ordered NiSi$_{0.25}$Ge$_{0.75}$ (Pm, #6), +3% biaxial strain parallel to (001)
functional: MACE-MPA-0 (machine-learned potential)
strain energy per atom: 13.29 meV atom⁻¹
average in-plane stress (tensile positive): 5.076 GPa

CoCu$_{3}$ (Fm$\bar{3}$m, #225)
functional: HSE06
magnetic moment per atom: 0.5 μB per atom

Al$_{2}$B$_{3}$N$_{5}$ (R3m, #160), uniaxial strain ∥ [0001]: -1.5%
functional: PBE
electron band mass: 0.44 m₀

Zr3Ti4N7 (Immm), -2% biaxial strain in the (100) plane
functional: PET-OMat-S (machine-learned potential)
strain energy per atom: 13.51 meV atom⁻¹
average in-plane stress (tensile positive): -10.38 GPa

Hf$_{6}$BSnSi (P$\bar{6}$, #174)
functional: revPBE
density of electronic states g(E) within roughly 0.2 eV on either side of the Fermi level: 0.493 states/eV per atom

Ni6MnO8 (R-3m), -0.5% biaxial strain in the (0001) plane
functional: PET-OMat-S (machine-learned potential)
strain energy per atom: 0.445 meV atom⁻¹
average in-plane stress (tensile positive): -1.478 GPa

ordered Cd$_{0.5}$Hg$_{0.5}$Te (P3m1, #156)
functional: B3LYP
calculated energy gap: 0.8 eV

ZrPCl (P3m1, #156), -0.8% biaxial strain parallel to (0001)
functional: PBE+D3(BJ)
volume: 23 A^3/atom